Calculated properties

Calculations on trichloro(cyclopentadienyl)hafnium adsorbed on a full inhibitor layer of acetic acid (bound by AcOH + OH* → C2H3O2* + H2O; 6.7 per nm²) on amorphous HfO2 with 6.7 OH per nm² (1.19 nm² cell) with optB88-vdW//r2SCAN+rVV10 (remark: not checked against measurements; one patch of a glass that a learned potential made) yield an energy change on adsorption of the intact molecule (negative if bound) of -1.18 eV. Calculations on dicarbonyl(cyclopentadienyl)(ethyl)ruthenium adsorbed on a full inhibitor layer of acetic acid (bound by AcOH + OH* → C2H3O2* + H2O; 3.4 per nm²), less one molecule per cell, on amorphous SiO2 with 4.1 OH/nm² (1.45 nm² cell, gas at 10 Pa) with transition-state theory on r2SCAN+rVV10 (remark: not checked against measurements; one patch of a glass that a learned potential made; the slab has a lower form; with estimated vibrations) yield a base-10 logarithm of the equilibrium fractional coverage of the intact adsorbate at 250 °C, without reactions of -7.7. With transition-state theory on rev-vdW-DF2//r2SCAN+rVV10, we obtain for the reaction C2H5S* + H2O → EtSH + OH* at a full inhibitor layer of ethanethiol (bound by EtSH → C2H5S* + ½ H2; 6.1 per nm²) on bare W(110) (1.48 nm² cell, gas at 10 Pa) (remark: r2SCAN+rVV10 missed its lab check on layers' densities and losses) an Arrhenius activation energy of the reaction from the adsorbed state at 250 °C of 0.38 eV, a lg(k/s⁻¹) for the reaction starting from the adsorbed state, 250 °C of 4.5, a lg(k_rev/s⁻¹), T = 250 °C of 12.0, an Arrhenius activation energy for product desorption into the gas phase at 250 °C of 1.12 eV, a 250 °C desorption rate constant of the gaseous product, as log10(k/s⁻¹) of 7.5 and a log10 of the reactive uptake coefficient at 250 °C of -12.6. With HSE06-D3(BJ)//r2SCAN+rVV10, we obtain for the reaction N-H* + Hf(MeCp)2Me(OMe) → N-Hf(MeCp)2Me* + MeOH (Hf(MeCp)2Me(OMe) = methoxo(methyl)bis(methylcyclopentadienyl)hafnium) on Si(100)-2×1 fully covered by H–Si–Si–NH2 dimers with the same orientation along the row (1.18 nm² cell) (remark: r2SCAN+rVV10 missed its lab check on barriers; a lower path may exist; crowded by its periodic images) an activation energy E_a referenced to the adsorbed state of 1.11 eV. Calculations on the reaction Ru(EtCp)2 → C14H17Ru* + H* (by C-H scission; Ru(EtCp)2 = bis(ethylcyclopentadienyl)ruthenium) at a full inhibitor layer of butylphosphonic acid (bound by BuPO3H2 + OH* → PC4H10O3* + H2O; 3.8 per nm²) on disordered RuO2 layer on Ru(0001), with 3.8 OH per nm² (a model of ruthenium's native oxide) (1.57 nm² cell) with rev-vdW-DF2//r2SCAN+rVV10 (remark: not checked against measurements; its electronic state is in doubt; one patch of a glass that a learned potential made) yield a ΔE_TS (vs. separated reactants) of 2.07 eV, an activation energy E_a referenced to the adsorbed state of 2.82 eV, an E_TS(inhibited) − E_TS(uninhibited), each at its best site of 2.26 eV and a reaction energy to the adsorbed products, relative to the separated reactants of 1.86 eV. Calculations on the reaction C4H3S* + H2O → thiophene + OH* at a full inhibitor layer of thiophene (bound by thiophene → C4H3S* + ½ H2; 4.7 per nm²) on clean Cu(111) (1.48 nm² cell, gas at 10 Pa) with transition-state theory on r2SCAN+rVV10 (remark: this method missed its lab check on layers' densities and losses; a higher saddle may lie on the way; includes a rearrangement of the surface; other bonds change too; the reference surface relaxed to a lower form; the surface rearranged as it relaxed) yield an Arrhenius activation energy of the reaction from the adsorbed state at 250 °C of 0.73 eV, a log10 of the attempt frequency for reaction from the adsorbed state in s⁻¹ at 250 °C of 11.1 and a lg(k/s⁻¹) for the reaction starting from the adsorbed state, 250 °C of 4.1. Calculations on the reaction [C4H9S]* + HfCl4 → Cl* + [C4H9S]HfCl3 at a full inhibitor layer of butanethiol (bound by BuSH + OH* → C4H9S* + H2O; 5.8 per nm²), less one molecule per cell, on hexagonal-phase La2O3(0001) hydroxylated to 10.0 OH groups/nm² (1.20 nm² cell) with ωB97M-V//r2SCAN+rVV10 (remark: not checked against measurements; from a constrained structure, not a true saddle; other bonds change too; the slab has a lower form; the surface has many forms, and lower ones may exist; the true top may be higher) yield a ΔE_TS (vs. separated reactants) of 0.14 eV and an activation energy E_a referenced to the adsorbed state of 0.80 eV. With transition-state theory on ωB97M-V//r2SCAN+rVV10, we obtain for the reaction SiPh(OMe)3 → SiPh(OMe)2* + OMe* (with one of the surface's OH pulled off it and onto the Si, so that the unit has no bond to the surface; SiPh(OMe)3 = trimethoxy(phenyl)silane) on amorphous Al2O3 with 7.2 OH per nm² (2.22 nm² cell, gas at 10 Pa) (remark: r2SCAN+rVV10 missed its lab check on sticking probabilities; a higher saddle may lie on the way; a product has no bond to the surface, and might desorb; one patch of a glass that a learned potential made; the product can fall back, so it assumes a further step that takes 1 s; the slab has a lower form; with estimated vibrations) a base-10 logarithm of the per-site net rate in s⁻¹ at 150 °C, assuming no competing reactions of -7.0, a base-10 logarithm of the per-site net rate in s⁻¹ at 250 °C, assuming no competing reactions of -6.4, a base-10 logarithm of the per-site net rate in s⁻¹ at 350 °C, assuming no competing reactions of -8.0 and a base-10 logarithm of the per-site net rate in s⁻¹ at 450 °C, assuming no competing reactions of -9.2. Calculations on bis(ethylcyclopentadienyl)ruthenium adsorbed on a full inhibitor layer of aniline (bound by aniline + OH* → C6H6N* + H2O; 2.7 per nm²), less one molecule per cell, on amorphous MoO3 with 4.1 OH per nm² (a model of molybdenum's native oxide) (1.46 nm² cell) with transition-state theory on r2SCAN+rVV10 (remark: not checked against measurements; one patch of a glass that a learned potential made; with estimated vibrations) yield an activation energy of non-dissociative desorption at 250 °C (Arrhenius) of 0.86 eV, a log10(ν_des / s⁻¹) for desorption of the intact molecule at 250 °C of 18.2, a lg(k_des/s⁻¹), molecular desorption, T = 150 °C of 8.0, a lg(k_des/s⁻¹), molecular desorption, T = 250 °C of 10.0 and a lg(k_des/s⁻¹), molecular desorption, T = 350 °C of 11.3. With optB88-vdW//r2SCAN+rVV10, we obtain for the reaction hexyne → C6H9* + H* (by C-H scission, on the surface's metal atoms; hexyne = 3-hexyne) on bare TaN(100) (cubic, distorted) (1.54 nm² cell) (remark: not checked against measurements; a structure isn't fully relaxed; its electronic state is in doubt; the ideal slab's distortion is peculiar to this cell) a reaction energy to the adsorbed products, relative to the separated reactants of -2.68 eV. Calculations on the reaction C7H18NSi* + H2O → SiMe3(NEt2) + OH* at a full inhibitor layer of (diethylamino)trimethylsilane (bound by SiMe3(NEt2) → SiC7H18N* + ½ H2; 1.9 per nm²) on bare Ru(0001) (1.57 nm² cell) with rev-vdW-DF2//r2SCAN+rVV10 (remark: r2SCAN+rVV10 missed its lab check on layers' densities and losses) yield a ΔE_TS (vs. separated reactants) of 0.69 eV and a reaction energy to the adsorbed products, relative to the separated reactants of -0.41 eV. Calculations on the reaction Co(CO)3(NO) → Co(CO)2(NO)* + CO* on clean Co(0001) (0.84 nm² cell, gas at 10 Pa) with transition-state theory on r2SCAN+rVV10 (remark: this method missed its lab check on sticking probabilities) yield a log10 of the attempt frequency for reaction from the adsorbed state in s⁻¹ at 250 °C of 12.9 and a lg(k/s⁻¹) for the reaction starting from the adsorbed state, 250 °C of 11.9. Calculations on the reaction MoO2Br2 → MoOBr2* + O* at a full inhibitor layer of butanethiol (bound by BuSH → C4H9S* + ½ H2; 5.9 per nm²) on bare Mo(110) (1.54 nm² cell, gas at 10 Pa) with transition-state theory on optB88-vdW//r2SCAN+rVV10 (remark: not checked against measurements; from a constrained structure, not a true saddle; the adsorbed precursor is ionized, so this holds only at about one per cell; the inhibitors move aside, over an unknown barrier; the top may be a constrained point on the way into the layer; with estimated vibrations) yield a lg(k/s⁻¹) for the reaction starting from the adsorbed state, 400 °C of -6.5. Calculations on the initial uptake of tetrakis(ethylmethylamido)hafnium with no inhibitor on bare Cu(111) versus 4H-SiC(0001), with one OH on each top Si atom (precursor at 10 Pa) with transition-state theory on rev-vdW-DF2//r2SCAN+rVV10 (no better than guessing on published processes) (remark: this method missed its lab check on sticking probabilities; first steps on ideal surfaces, not a film's selectivity; this approach missed its lab check on selectivity; uptake on Cu(111) may be too high) yield a log₁₀ of the uptake-rate ratio of Cu(111) to hydroxylated SiC at 150 °C of 1.5, a log₁₀ of the uptake-rate ratio of Cu(111) to hydroxylated SiC at 250 °C of 2.2 and a log₁₀ of the uptake-rate ratio of Cu(111) to hydroxylated SiC at 350 °C of 1.9. With transition-state theory on r2SCAN+rVV10, we obtain for the reaction NH2* + HexSH → C6H13S* + NH3 (HexSH = hexanethiol) on amorphous Si3N4 surface with 4.3 NH2 nm⁻² and 4.3 NH nm⁻² (1.16 nm² cell, gas at 10 Pa) (remark: not checked against measurements; its edge-sharing tetrahedra may be unusually reactive; one patch of a glass that a learned potential made; the slab has a lower form) an Arrhenius activation energy for product desorption into the gas phase at 250 °C of 0.43 eV, a lg(A/s⁻¹), desorption of the gaseous product, T = 250 °C of 14.9 and a 250 °C desorption rate constant of the gaseous product, as log10(k/s⁻¹) of 10.7. Calculations on the reaction [C6H4N3]* + Mo(CO)6 → [C6H4N3]Mo(CO)5* + CO at a full inhibitor layer of benzotriazole (bound by benzotriazole → C6H4N3* + ½ H2; 5.0 per nm²), less one molecule per cell, on bare TiN(100) surface (1.78 nm² cell, gas at 10 Pa) with transition-state theory on optB88-vdW//r2SCAN+rVV10 (remark: not checked against measurements; from a constrained structure, not a true saddle; the final products' energy is unknown; with estimated vibrations) yield a base-10 logarithm of the per-site net rate in s⁻¹ at 150 °C, assuming no competing reactions of -49.2, a base-10 logarithm of the per-site net rate in s⁻¹ at 250 °C, assuming no competing reactions of -40.1 and a base-10 logarithm of the per-site net rate in s⁻¹ at 350 °C, assuming no competing reactions of -34.0. Calculations on the reaction Mo(C6H6)2 → Mo(C6H6)* + C6H6 on amorphous TiO2 with 4.1 OH per nm² (1.46 nm² cell) with HSE06-D3(BJ)//r2SCAN+rVV10 (remark: r2SCAN+rVV10 missed its lab check on barriers; a lower path may exist; a spin crossing wasn't calculated; a structure isn't fully relaxed; one patch of a glass that a learned potential made; the saddle covers only part of the step; the saddle may be that of another motion) yield a ΔE_TS (vs. separated reactants) of -0.41 eV. Calculations on the reaction O-H* + Ru(tmm)(CO)3 → O-Ru(CO)3(tmm·H)* (Ru(tmm)(CO)3 = tricarbonyl(trimethylenemethane)ruthenium) at a full inhibitor layer of aniline (bound by aniline + OH* → C6H6N* + H2O; 4.3 per nm²) on amorphous InGaZnO4 with 6.9 OH/nm² (1.16 nm² cell) with HSE06-D3(BJ)//r2SCAN+rVV10 (remark: not checked against measurements; from a constrained structure, not a true saddle; one patch of a glass that a learned potential made; the slab has a lower form) yield a ΔE_TS (vs. separated reactants) of 3.24 eV, an activation energy E_a referenced to the adsorbed state of 3.80 eV and an E_TS(inhibited) − E_TS(uninhibited), each at its best site of 2.90 eV.